According to B3LYP-D4/C-PCM with 12 explicit outer waters, [Hf(C6H4O2)(OH)3(H2O)]- in aqueous media (octahedral, singlet, ligand bound by 2 phenolic O; ligand, in any protonation state: catecholate) has a mean bond length from Hf to the ligand's phenolic O of 2.164 Å, a ⟨r(Hf–O_OH)⟩ of 2.043 Å, a mean bond length ⟨Hf–O_w⟩ of 2.342 Å, a number of solute–H···OH₂ hydrogen bonds to the outer waters of 5 and a count of accepted hydrogen bonds from outer-sphere water of 9.